Calculated properties

Compound & Space group & System & Functional & Remark & Result \\
\hline
Ga4AlP2As3 & R3m & - & GGA-PBE & - & hole effective mass (harmonic mean over directions) 0.179 m_e \\
Li2TaNbN4 & C2/m & - & LDA & doubtful & hole effective mass (harmonic mean over directions) 0.767 m_e \\
SnHf2SiO8 & Pmmm & - & GGA-PBE & - & hole effective mass (harmonic mean over directions) 2.393 m_e; G_VRH 97.68 GPa; E_VRH 253.5 GPa; maximum zone-centre vibrational frequency of the computational cell 848.7 cm^-1; Poisson's ratio (Voigt–Reuss–Hill average) 0.297; polycrystalline longitudinal elastic wave velocity vl 6.712 km/s \\
PbSi2N4 & Pm & - & PBE+D3(BJ) & doubtful & hole effective mass (harmonic mean over directions) 2.412 m_e \\
SrBiSbO6 & P312 & - & PBEsol+D3(BJ) & doubtful & hole effective mass (harmonic mean over directions) 3.425 m_e \\
InAlO3 & R3m & - & WC & doubtful & hole effective mass (harmonic mean over directions) 1.469 m_e \\
Cd3HgMgSe5 & Cm & - & GLLB-SC & - & hole effective mass (harmonic mean over directions) 0.261 m_e \\
In2GaAl2As5 & Cm & - & PW91 & - & hole effective mass (harmonic mean over directions) 0.124 m_e \\
Hf2Se3S & Cm & - & GGA-PBEsol & doubtful: the gap is so narrow that the bands may be inverted & hole effective mass (harmonic mean over directions) 0.241 m_e \\
CdTeMoO6 & P-421m & 2D sheet, 2L & r2SCAN+D3(BJ) & - & hole effective mass (harmonic mean over directions) 3.713 m_e \\
Mg4ZnO5 & Immm & - & PBEsol+D3(BJ) & - & hole effective mass (harmonic mean over directions) 2.117 m_e \\
2H-cadmium diiodide & P-3m1 & 2D sheet, 2L & LDA & - & hole effective mass (harmonic mean over directions) 0.565 m_e \\
In6Se5S & Cm & - & PBE+D3 & - & hole effective mass (harmonic mean over directions) 0.114 m_e \\
MgZnGe2O4 & Pm & - & MS2 & - & hole effective mass (harmonic mean over directions) 3.904 m_e \\
Li4BrCl3 & Pm-3m & - & r²SCAN & - & hole effective mass (harmonic mean over directions) 1.103 m_e; G_VRH 22.81 GPa; E_VRH 55.76 GPa; ΔE_mix vs. Fm-3m LiCl and Fm-3m LiBr 12.44 meV/atom; Poisson's ratio (Voigt–Reuss–Hill average) 0.223; polycrystalline longitudinal elastic wave velocity vl 5.060 km/s \\
Ga4C3 & R-3m & - & GGA-PBEsol & doubtful: the gap is so narrow that the bands may be inverted & hole effective mass (harmonic mean over directions) 0.365 m_e \\
Al2GaB3N6 & Cm & - & GGA-PBEsol & - & hole effective mass (harmonic mean over directions) 0.676 m_e; G_VRH 140.8 GPa; E_VRH 355.8 GPa; maximum zone-centre vibrational frequency of the computational cell 1038 cm^-1; ΔE_mix vs. R3m GaBN2 and R3m AlBN2 -2.503 meV/atom; Poisson's ratio (Voigt–Reuss–Hill average) 0.263 \\
2H-WSSe & - & - & rev-vdW-DF2 & - & hole effective mass (harmonic mean over directions) 0.706 m_e \\
Se2S & C2 & - & PBE+D3(BJ) & doubtful & hole effective mass (harmonic mean over directions) 0.374 m_e \\
CdZnBr4 & C2/m & - & PBE+D3 & doubtful & hole effective mass (harmonic mean over directions) 1.285 m_e \\
Ba2SrTi3O9 & P-3m1 & - & LDA & doubtful & hole effective mass (harmonic mean over directions) 1.110 m_e \\
Li3AgC2O6 & P1 & - & GGA-PBEsol & doubtful & hole effective mass (harmonic mean over directions) 2.431 m_e \\
Sc2InGaO6 & R3 & - & GGA-PBE & - & hole effective mass (harmonic mean over directions) 1.814 m_e; ΔE_mix vs. R3c ScInO3 and R3c ScGaO3 10.18 meV/atom \\
YTaBr2Cl6 & P1 & - & LDA & doubtful & hole effective mass (harmonic mean over directions) 2.172 m_e \\
CdMnCl4 & - & 2D sheet & WC & doubtful & hole effective mass (harmonic mean over directions) 1.426 m_e \\
Sn2PtSSe5 & Cm & 2D sheet, 1-layer & r2SCAN+D3(BJ) & doubtful & hole effective mass (harmonic mean over directions) 0.695 m_e \\
MgCd4HgSe4S2 & Cm & - & LAK & - & hole effective mass (harmonic mean over directions) 0.369 m_e \\
2H-stannic sulfide & P-3m1 & - & r2SCAN+D3(BJ) & - & hole effective mass (harmonic mean over directions) 0.834 m_e \\
Hf2ZrS2Se4 & Cm & 2D sheet, 2L & r2SCAN+D3(BJ) & - & hole effective mass (harmonic mean over directions) 0.226 m_e \\
Ta4Fe4Bi3Sb & P-43m & - & rSCAN & - & hole effective mass (harmonic mean over directions) 0.925 m_e; ΔE_mix vs. F-43m TaFeSb and F-43m TaFeBi 4.127 meV/atom \\
wurtzite aluminium nitride & - & - & mBJ & - & hole effective mass (harmonic mean over directions) 0.746 m_e \\
cubic perovskite barium lithium fluoride & - & - & r²SCAN & doubtful & hole effective mass (harmonic mean over directions) 1.906 m_e \\